Simulation summary

Ca3Zn [Cmcm], neutral B interstitial defect, 24-atom cell, Ca-rich by DFT (r2SCAN) (remark: doubtful) => energy of formation 0.84 eV
Ti4ZnN2 [Cmcm], neutral N vacancy, 42-atom cell, from the pure elements by DFT (r2SCAN) => energy of formation 4.65 eV
WMo3S4Se2Te2 [P3m1], neutral Mo vacancy (next to 6 Te), 36-atom cell, from the pure elements by LAK (remark: doubtful: it includes the strain energy of another functional's geometry) => energy of formation 2.27 eV
Ti2NbAl9 [Immm], neutral N interstitial defect, 36-atom cell, from the pure elements by optB88-vdW (remark: doubtful: it includes the strain energy of another functional's geometry) => energy of formation -0.93 eV
In3Ga3Al2P8 [P-4], neutral Ga-on-In antisite (site 2 of 2), 32-atom cell, from the pure elements by DFT (r2SCAN) => energy of formation -0.24 eV
Y2Cu3Zn4Al [P-4m2], neutral antisite Cu on the Zn sublattice (site 1 of 3), 40-atom cell, from the pure elements by SOGGA (remark: doubtful: it includes the strain energy of another functional's geometry) => energy of formation 0.46 eV
NbRhCoGa [I-4m2], neutral Ga vacancy, 32-atom cell, from the pure elements by DFT (PBEsol) => energy of formation 2.31 eV
Zr6FeSi2 [P31m], neutral Zr vacancy (14-fold site), 27-atom cell, from the pure elements by PET-OMat-S (machine-learned potential) => energy of formation 2.53 eV
NaYP2S6 [P-1], neutral P vacancy (site 1 of 2), 40-atom cell, from the pure elements by r2SCAN+D3(BJ)-ATM (remark: doubtful: it includes the strain energy of another functional's geometry) => energy of formation 3.53 eV
Rh14CuAl [P4/mmm], neutral Rh vacancy (site 2 of 5), 32-atom cell, from the pure elements by SevenNet-l3i5 (machine-learned potential) => energy of formation 1.50 eV
Mg4La2NiAu [Amm2], neutral La self-interstitial, 32-atom cell, from the pure elements by vdW-DF3-opt1 (remark: doubtful: it includes the strain energy of another functional's geometry) => energy of formation 2.10 eV
Sr2YRh4Sb3 [P-4m2], neutral Sr vacancy, 30-atom cell, from the pure elements by MACE-MPA-0 (machine-learned potential) => energy of formation 2.86 eV
BaCuBiAs [P4/nmm], neutral antisite As on the Cu sublattice, 32-atom cell, from the pure elements by DFT (PBEsol) => energy of formation 0.54 eV
AcZn2VN4 [I-42m], neutral N vacancy, 32-atom cell, from the pure elements by r2SCAN+rVV10 => energy of formation 2.70 eV
Y3PdNiCuAl3 [P3], neutral antisite Ni on the Al sublattice, 27-atom cell, from the pure elements by MACE-MPA-0 (machine-learned potential) => energy of formation 0.93 eV
Ta4W3 [I4/mmm], neutral W vacancy (next to 8 Ta), 35-atom cell, W-rich by PET-MAD-S 1.6 (machine-learned potential) => energy of formation 2.48 eV